At the PBE level, SnSi3O8 [Cmmm] shows a formation energy from the elements of -2.26 eV/atom.

According to PBEsol, the Rh-Cu-Al compound RhCuAl4 [I422] (ε_[001] = +3.6%, uniaxial) has a V/N of 15.2 Å3/atom.